Calculated properties

compound & space group & system & theory & formation energy from the elements [eV atom⁻¹] \\
\hline
KNb$_4$O$_5$F & P4/mmm & - & r²SCAN & -2.55 \\
Zn$_3$Bi & P$\bar{3}$ & - & r2SCAN+rVV10 & 0.02 \\
Hf$_4$Mo$_5$Mn$_3$ & P$\bar{6}$m2 & - & r²SCAN & -0.14 \\
PtSiO$_4$ & Cmcm & - & r²SCAN & -1.58 \\
Ba3MoS6 & P1 & - & r²SCAN & -1.71 \\
AgCuPdO$_2$ & P2 & - & r²SCAN & -0.46 \\
ScHfMn$_2$Be$_2$ & Imm2 & NM calculation & r²SCAN & 0.00 \\
Zn$_3$HfO$_5$ & Pnma & - & r²SCAN & -2.31 \\
Ba$_3$Ti$_3$O$_6$(BO$_3$)$_2$ & P31m & NM calculation & r2SCAN+rVV10 & -3.28 \\
AgZn$_2$F$_6$ & P2$_1$/c & - & r²SCAN & -2.13 \\
SrCaSi2F12 & R-3m & - & r²SCAN & -3.77 \\
arsenic monofluoride (AsF) & P2$_1$ & - & r2SCAN+rVV10 & -1.52 \\
BaCu$_3$SbO$_5$ & P2/m & - & r²SCAN & -1.41 \\
MnFeSnSe$_3$ & Pm & - & r2SCAN+rVV10 & -0.52 \\
Zn$_7$Fe$_2$O$_{10}$ & R3m & - & r2SCAN+U & -1.68 \\
Bi3Sb5Te3Se9 & P21/m & - & r2SCAN+rVV10 & -0.27 \\